Simulation summary

Formula	System	Method	Mean BEC of Sc [e]	Mean BEC of Hf [e]	Mean BEC of O [e]
monoclinic (P21/c) HfO2 with Sc on 6.25% of the cation sites and compensating vacancies on 1.56% of the O sites	clamped to the polar phase's (001) plane at 0% biaxial strain, in its own lowest orientation, one quasi-random Hf30Sc2O63 cell	r2SCAN+rVV10	3.86	5.11	-2.55